Simulation summary

[r2SCAN with HSE06 band edges] ScRu contact to Ga₂AsSb (001) (remark: this method failed its lab check): electron barrier = -0.09 eV, hole barrier = 0.50 eV
[HSE06 + SOC] Hg0.5Zn0.5S/Hg0.25Mg0.75S on ZnSe(001): electron barrier from the first layer into the second = 0.702 eV, hole barrier from the first layer into the second = 0.598 eV, calculated first layer's gap = 1.580 eV, calculated second layer's gap = 2.879 eV
[r2SCAN+rVV10 with dielectric-dependent hybrid r2SCAN band edges] AgInS₂ (110) [I-42d]/AlInP₂ (112) [P-4m2] [zincblende (110)], fit 2 (remark: not checked against measurements): valence offset (film less substrate) = -0.38 eV, conduction offset (film less substrate) = -0.99 eV
[DFT-r2SCAN] Si/Si₀.₇₅Ge₀.₂₅(001) heterostructure with As replacing an interfacial Ge or Si atom, 1.66×10¹⁴/cm² (remark: the alloy is an ordered stand-in): energy relative to the main interface site (in place of Si, in the first atomic layer of Si) = 0.04 eV, energy relative to the main interface site (in place of Si, in the second atomic layer of Si) = 0.00 eV, energy relative to the main interface site (in place of Si, in the interior of Si) = 0.01 eV
[DFT-r2SCAN] V₃B₂ contact to ZnO (000-1): interface energy = -0.34 J/m²
[r2SCAN with hybrid band edges] a-Si₀.₉Zr₀.₁O₂ deposited on 4H-SiC (remark: a learned potential made the glass): hole barrier = 3.555 eV
[r2SCAN+rVV10] GdScO₃ (100) [Pnma] grown on CeO₂ (110) [Fm-3m]: work of separation = 1.55 J/m², shortest distance across = 2.19 Å, interface dipole = 0.43 eV
[r2SCAN+rVV10] Pt₃Sn (111)–NaF (001) (rock salt structure) interface: spacing = 2.68 Å
[r2SCAN+rVV10 with HSE06 band edges] K₂SiF₆ (111) [Fm-3m]/WSe₂ (0001) [P6₃/mmc]: valence offset (film less substrate) = -4.74 eV, conduction offset (film less substrate) = 4.05 eV
[DFT-r2SCAN] a-Er₂Si₂O₇ deposited on GaN (remark: a learned potential made the glass): insulator density = 5.603 g/cm³, insulator's optical permittivity = 2.961
[DFT-r2SCAN] film of Fe₃Re on a-ZrO₂ (remark: a learned potential made the glass): work function of the parted electrode = 4.179 eV, unrelaxed work of separation = 2.462 J/m²
[r2SCAN+rVV10] Pb₂ZrTiO₆ (110) [I4mm] [perovskite (100)] grown on AlGaAs₂ (001) [P-4m2] [zincblende (100)]: work of separation = 1.25 J/m², shortest distance across = 1.88 Å, interface dipole = -1.23 eV
[DFT-r2SCAN] Si→Ge substitution at the CoSi₂(110)/Si(110) junction interface, 0.8×10¹⁴/cm² (remark: the contact is strongly strained; an idealized interface; this method failed its lab check): segregation energy (from the interior of Si) = -0.01 eV, segregation energy (from the interior of CoSi2) = -0.67 eV
[HSE06 + SOC] AlAs₁₋ₓSbₓ (x = 0.0625)/AlₓGa₁₋ₓAs (x = 0.5625) heterostructure, pseudomorphic on GaAs(001): electron barrier from the first layer into the second = 0.267 eV, hole barrier from the first layer into the second = -0.089 eV, calculated first layer's gap = 1.778 eV, calculated second layer's gap = 1.956 eV
[r2SCAN with hybrid band edges] a-In₀.₇B₀.₃O₁.₀₉N₀.₂₇ deposited on 4H-SiC (remark: a learned potential made the glass; this method failed a lab check: barrier for electrons): electron barrier = -1.648 eV
[DFT-r2SCAN] solid solution of zirconium in iridium at a temperature of 750 K: free energy of segregation to grain boundaries = -0.731 eV, segregation energy at the deepest site = -1.058 eV, volume added per dissolved atom = 5.318 Å³